Calculated properties

r2SCAN+U gives Y2Co(SO4)2(TeO3)2 (P-1) (at 300 K) a four-phonon share of heat-carrying phonon scattering in per cent of 12 and a percentage of lattice thermal conductivity from wave-like tunnelling of 16.
r2SCAN+U gives BiFeMnO$_{6}$Sr (R3, rhombohedral) a one-dimensional r.m.s. amplitude of vibration of strontium atoms at 0 K of 0.039 Å, a one-dimensional r.m.s. amplitude of vibration of bismuth atoms at 0 K of 0.032 Å, a one-dimensional r.m.s. amplitude of vibration of manganese atoms at 0 K of 0.034 Å, a one-dimensional r.m.s. amplitude of vibration of iron atoms at 0 K of 0.038 Å and a one-dimensional r.m.s. amplitude of vibration of oxygen atoms at 0 K of 0.057 Å.
r2SCAN+rVV10 gives KHg(CN)$_{2}$Cl·H$_{2}$O (Pnma, orthorhombic) a zz component of the Hg electric-field-gradient tensor in its principal axis system of -86.5 ×10²¹ V/m² and a Hg quadrupolar asymmetry parameter η$_{Q}$ of 0.06.
r2SCAN+rVV10 predicts that F-43m SiGe(110) on Pcca BiGaO3(001) has an interface dipole of -0.02 eV.
DFT (r2SCAN) predicts that AgAu$_{2}$Ba$_{8}$Ir (P2/m, monoclinic) has a C$_{33}$ of 27.5 GPa.
r2SCAN+rVV10 and r2SCAN predicts that AgInGeSe4 (I-4) has a hole polaron binding energy of 21 meV.
r2SCAN with HSE06 band edges predicts that an O self-interstitial in monoclinic HfO$_{2}$ (P2$_{1}$/c, monoclinic) has a (2+/+) thermodynamic transition level above the valence band edge of 0.69 eV.
GW (G0W0@r2SCAN) gives sperrylite (As$_{2}$Pt) a theoretical E$_{g}$^dir of 1.24 eV, a theoretical E$_{gap}$ with SO coupling of 0.50 eV and a theoretical minimum direct band gap with spin-orbit coupling of 1.17 eV. Experiment gives it a band gap of 0.5 eV (polycrystal, thermal gap, approximate, sintered sample, resistivity vs temperature).